CaMnC [No. 129] by r2SCAN -> ΔHf -0.10 eV atom⁻¹